Calculated properties

RbNaMgCdBi2 (space group Pmm2) by r²SCAN → mass per unit volume 5.386 g/cm^3, mean distance to the closest neighbouring atom 3.188 Å, average bond length from Mg to its 4 closest atoms 3.016 Å, average bond length from Cd to its 4 closest atoms 3.016 Å
PtZnCo7 (space group Imm2) by PBEsol → mass per unit volume 11.07 g/cm^3, mean distance to the closest neighbouring atom 2.432 Å, cell length a 3.548 Å, lattice constant b 7.569 Å, unit-cell edge length c 7.522 Å, average bond length from Zn to its 12 closest atoms 2.541 Å
Cs2BaCdHgS4 (space group Cm) by r²SCAN → mass per unit volume 4.790 g/cm^3, mean distance to the closest neighbouring atom 2.837 Å, cell length a 16.91 Å, lattice constant b 4.404 Å, unit-cell edge length c 8.389 Å, conventional-cell β 110.4 deg
Pb2Cd6Se4Te3S (space group Fmm2) by HSE06 → mass per unit volume 5.669 g/cm^3, mean distance to the closest neighbouring atom 2.717 Å, cell length a 8.980 Å, lattice constant b 9.062 Å, unit-cell edge length c 26.20 Å, average bond length from Te to its 4 closest atoms 2.877 Å
Ta2Ti (space group P63/mmc) by r²SCAN → mass per unit volume 12.71 g/cm^3, mean distance to the closest neighbouring atom 2.707 Å, cell length a 4.780 Å, unit-cell edge length c 5.414 Å, average bond length from Ti to its 11 closest atoms 2.921 Å, average bond length from Ta to its 11 closest atoms 2.964 Å
NaAgGa2Te4 (space group I-4) by PBEsol → mass per unit volume 5.120 g/cm^3, mean distance to the closest neighbouring atom 2.687 Å, cell length a 6.561 Å, unit-cell edge length c 11.76 Å, average bond length from Ag to its 4 closest atoms 2.786 Å, average bond length from Na to its 4 closest atoms 2.961 Å
LiAgPb2Te2F2 (space group P-4m2) by HSE06 → mass per unit volume 7.610 g/cm^3, mean distance to the closest neighbouring atom 2.710 Å, average bond length from Ag to its 8 closest atoms 2.934 Å, average bond length from Li to its 8 closest atoms 2.934 Å
Ca8MgZn5 (space group Amm2) by r²SCAN → mass per unit volume 2.800 g/cm^3, mean distance to the closest neighbouring atom 3.065 Å, cell length a 5.163 Å, lattice constant b 5.167 Å, unit-cell edge length c 29.87 Å, average bond length from Mg to its 12 closest atoms 3.239 Å